When a pair made of interstitial O and Cl at the O position in m-ZrO2 (charge -2, spin 1/2, on the O site with 3 Zr at a mean 2.09 Å, about C1 symmetry, nucleus: Zr with 7 O at 2.06 to 2.28 Å, 3.15 Å from the atom with the most spin) is calculated with DD-PBE0 on HSE06 geometries (remark: hardly checked against measurements for such a metal; the orbital term is left out, and may be large; the isotropic part lacks core polarization), the axial ⁹¹Zr hyperfine coupling b (A∥ = a + 2b) is -5.90 MHz.